[HSE06] Sr3ZnRhO6 (R-3c): calculated Eg^dir = 1.40 eV
[HSE06] Ca2MgI6 (P-31m): calculated Eg^dir = 4.42 eV, calculated electronic band gap Eg with SOC included = 4.03 eV, calculated direct band gap with SOC = 4.10 eV
[HSE06] ordered Sr3As0.5P1.5 (P2_1/c): calculated Eg^dir = 1.60 eV, calculated electronic band gap Eg with SOC included = 1.59 eV
[HSE06] K2PrErSe4 (P2/m) (remark: 4f levels left out): calculated Eg^dir = 2.62 eV
[HSE06] K2Na3AuO4 (C2/m): calculated Eg^dir = 3.60 eV, calculated electronic band gap Eg with SOC included = 3.23 eV, calculated direct band gap with SOC = 3.47 eV
[HSE06] Ba4Tc3O10 (I4/mmm): calculated Eg^dir = 2.79 eV
[HSE06] TlPu(CO3)2 (C2/c): calculated Eg^dir = 3.61 eV
[HSE06] C10H10O4S2 (P-1): calculated Eg^dir = 4.00 eV, calculated electronic band gap Eg with SOC included = 3.83 eV
[HSE06] GdFe3(BO3)4 (R32): calculated Eg^dir = 3.76 eV
[HSE06] (NH4)2Fe3(P2O7)2·2H2O (P2_1/c): calculated Eg^dir = 4.01 eV
[HSE06] Na3PdRh3O8 (R-3m): calculated Eg^dir = 2.14 eV, calculated electronic band gap Eg with SOC included = 2.14 eV
[HSE06] Na3AlH6 (Fm-3m): calculated Eg^dir = 3.83 eV, calculated electronic band gap Eg with SOC included = 3.55 eV
[HSE06] RbNaSnO3 (C2/c): calculated Eg^dir = 3.76 eV, calculated electronic band gap Eg with SOC included = 3.75 eV, calculated direct band gap with SOC = 3.75 eV
[HSE06] PrSmO2Cl2 (P4mm) (remark: 4f levels left out): calculated Eg^dir = 6.06 eV
[HSE06] KMnF3 (Imma): calculated Eg^dir = 5.31 eV
[HSE06] KLi2AcSb2 (P-3m1): calculated Eg^dir = 1.75 eV, calculated electronic band gap Eg with SOC included = 0.98 eV, calculated direct band gap with SOC = 1.61 eV